The (100) surface of SrMnSb2 (P4/nmm) (4.4 Å film) was studied in HSE (remark: not the ground state), where its density of states within about 0.2 eV of the Fermi level equals 0.188 states/eV per atom, its spin polarisation near the Fermi level equals -48.64 % and its largest spin moment on one atom equals 4.421 μB.

Within r²SCAN, the (100) face of RhCo5Ni2 intermetallic (Pmmn, No. 59) (film thickness 6.0 Å) is found to have a density of states within about 0.2 eV of the Fermi level of 0.657 states/eV per atom, a spin polarisation near the Fermi level of -65.00 % and a largest spin moment on one atom of 2.044 μB.